{"compound": "Rb4PbU3O12", "space_group": "Im-3m", "method": "hybrid DFT (HSE06)", "calculated fundamental gap including spin–orbit effects [eV]": 3.05}
{"compound": "Yb2TcH6", "space_group": "Fm-3m", "method": "DFT (r2SCAN)", "mean atomic volume [A^3/atom]": 9.9}
{"compound": "RbAu(N3)4", "space_group": "C2/c", "method": "DFT (r2SCAN)", "number of 4p electrons per rubidium atom in filled states": 6.0, "occupied Rb 4p band centre relative to the VBM [eV]": -9.06, "number of 5d electrons per gold atom in filled states": 9.1, "occupied Au 5d band centre relative to the VBM [eV]": -4.00, "number of 2p electrons per nitrogen atom in filled states": 3.2, "occupied N 2p band centre relative to the VBM [eV]": -4.65}
{"compound": "HfPt2Cu", "space_group": "I4/mmm", "method": "DFT (r2SCAN)", "magnitude of the Cu quadrupole coupling constant [MHz]": 20.8, "max. NQR freq. (Cu) [MHz]": 10.4}
{"compound": "Rb2Ni3Se4", "space_group": "Fddd", "method": "r2SCAN shifted to the HSE06 gap", "calculated onset energy in excess of the band gap Eg [eV]": 0.46, "photon energy hν at the 10 per micron onset of direct absorption [eV]": 2.59, "589 nm absorption coefficient due to k-conserving transitions [per μm]": 0.081, "maximum theoretical PV efficiency for a 0.5-micrometer-thick absorber (direct absorption only) [%]": 14.2}
{"compound": "Ca2Ti2SnO8", "space_group": "C2/m", "method": "DFT (r2SCAN)", "energy above the ground-state hull [meV atom⁻¹]": 41, "cohesive energy (E_coh) [eV atom⁻¹]": 6.08, "mass per unit volume [g/cm^3]": 4.19, "formation energy with SOC [eV atom⁻¹]": -3.040}
{"compound": "NbNi3Au2", "space_group": "Cmmm", "method": "DFT (r2SCAN)", "mean Bader effective charge QB of Nb [e]": 1.39, "mean Bader effective charge QB of Ni [e]": -0.04, "mean Bader effective charge QB of Au [e]": -0.63}
{"compound": "Y3RuZn2", "space_group": "Cmmm", "method": "DFT (r2SCAN)", "small-sphere absorption in water over the 400–700 nm range [μm²/μm³]": 18, "small-sphere absorption in water over the 700–1350 nm range [μm²/μm³]": 7.9}
{"compound": "C12H12Cl2N2O3", "space_group": "P-1", "method": "r2SCAN+rVV10", "⟨V_Bader⟩(C) [Å^3]": 9.1, "⟨V_Bader⟩(H) [Å^3]": 6.0, "⟨V_Bader⟩(O) [Å^3]": 15.5, "⟨V_Bader⟩(N) [Å^3]": 12.1, "⟨V_Bader⟩(Cl) [Å^3]": 29.2}
{"compound": "YAgZn4", "space_group": "P6/mmm", "method": "DFT (r2SCAN)", "density of electronic states at εF [per eV per atom]": 0.42}
{"compound": "PbAlO(BO3)", "space_group": "Pbcn", "method": "DFT (r2SCAN)", "electric field gradient (EFG) Vzz at lead nuclei [×10²¹ V/m²]": -25.9, "(Vxx − Vyy)/Vzz at the Pb site": 0.93, "electric field gradient (EFG) Vzz at boron nuclei [×10²¹ V/m²]": 2.62, "(Vxx − Vyy)/Vzz at the B site": 0.06, "magnitude of the B quadrupole coupling constant [MHz]": 2.57, "max. NQR freq. (B) [MHz]": 1.29}
{"compound": "SrAgSn", "space_group": "Imm2", "method": "DFT (r2SCAN)", "worst-axis ρ0λ [×10⁻¹⁶ Ω m²]": 60.0}